Calculated properties

Crystal & System & Functional & Result \\
\hline
C49-titanium disilicide & - & LDA (VWN) & DOS within ~0.4 eV of E$_F$ 0.296 states/eV per atom \\
beta-zirconium nitride chloride & 2D slab, 2L & PBE+D3(BJ) & energy of cleavage 0.29 J/m2 \\